DFT results

Calculations on a two-dimensional structure of monoclinic Sn3S4Se2 [C2/m, monoclinic] (1 layer) with HSE06@PBE yield a calculated band gap of 1.71 eV.
With HSE06 hybrid DFT, we obtain for the tetragonal SrTe2 (100) surface [I4/mcm, tetragonal] (3.5 Å film) a calculated band gap of 1.58 eV.
With HSE06+D3, we obtain for a two-dimensional structure of monoclinic SnTeS4 [P2/m, monoclinic] (4 layers) a calculated band gap of 1.36 eV.
Calculations on the rhombohedral Ti5Si (10-10) surface [R32, rhombohedral] (5.7 Å film) with HSE06 hybrid DFT yield a calculated band gap of 0.00 eV.
Calculations on a sheet of Hf2S3Te [C2/m] (3 layers) with rev-vdW-DF2 (remark: doubtful: the gap is so narrow that the bands may be crossed or inverted) yield a calculated band gap of 0.08 eV.
With r²SCAN-L, we obtain for the orthorhombic Ni4Ru (001) surface [Immm, orthorhombic] (18.6 Å film) a calculated band gap of 0.00 eV.
With HISS+SOC, we obtain for the (100) surface of La2ScGe2 [P4/mbm] (11.2 Å film) a calculated band gap of 0.00 eV.
Calculations on CdAl4As2P2S [Pm] with r²SCAN0 yield a calculated band gap of 3.04 eV.
With PBEsol0, we obtain for orthorhombic SnSrBa2Te4 [Amm2, orthorhombic] a calculated band gap of 2.13 eV.
With HSE06 hybrid DFT, we obtain for a (10-11) slab of rhombohedral yttrium scandate (YScO3) [R-3, rhombohedral] (13.6 Å film) a calculated band gap of 4.36 eV. When YScO3 (phase not stated) is measured, the band gap is 5.8 eV (film, co-sputtered on Ge).
Calculations on the trigonal Al2ZnNi2 (0001) surface [P-3m1, trigonal] (4.9 Å film) with DFT-LDA yield a calculated band gap of 0.00 eV.
With HSE06 hybrid DFT, we obtain for a (001) film of ZrAuAl2 (about 13 Å thick (on the ordered crystal's own axes), with Sn for the outermost Al) a calculated band gap of 0.00 eV.